DFT results

1. AgZn$_2$MnS$_4$ (I$\bar{4}$2m): r²SCAN bulk elastic modulus 70 GPa
2. RbEuAsS$_3$ (P2$_1$/c): r2SCAN+rVV10 shifted to the HSE06 gap computed absorption onset relative to the band gap 0.02 eV, lowest photon energy with direct absorption coefficient α$_{dir}$ ≥ 10 μm⁻¹ 2.23 eV, α at 589 nm (direct transitions only) 2.0 per μm, η$_{max}$ of an ideal 0.5 μm thick solar cell (direct transitions only) 20.6 %
3. Th$_2$CCl$_3$ (C2/m): HSE computed band-gap energy 0.71 eV
4. ordered CuTe$_{0.5}$S$_{0.5}$ (R3m): r²SCAN volume-normalised absorption cross-section of a small spherical particle in water over 400–700 nm 52 μm²/μm³, volume-normalised absorption cross-section of a small spherical particle in water over 700–1350 nm 6.2 μm²/μm³
5. MnCo5 (Cmmm): r²SCAN on-site magnetic moment m_Mn 3.32 Bohr magnetons
6. FeO(SO$_4$) (C2/c): r2SCAN+U effective mass of electrons at an angle of 2° to the crystallographic c axis 1.3 m_0, conduction-band effective mass along b 21 m_0, conduction-band effective mass 2° off the bc-plane normal 39 m_0
7. indium(III) selenide (In$_2$Se$_3$) (Imm2): r2SCAN + SOC valence-band spin splitting 0.00 meV, SOC-induced conduction-band spin splitting 0.00 meV, spin-splitting strength α in the conduction band 0.09 eV Å
8. RaBe2H6 (C2/c): r2SCAN shifted to the HSE06 gap lowest photon energy with direct absorption coefficient α$_{dir}$ ≥ 1 μm⁻¹ 4.21 eV, computed absorption onset relative to the band gap 0.73 eV, lowest photon energy with direct absorption coefficient α$_{dir}$ ≥ 10 μm⁻¹ 5.54 eV, α at 589 nm (direct transitions only) 0.00 per μm, η$_{max}$ of an ideal 0.5 μm thick solar cell (direct transitions only) 0.2 %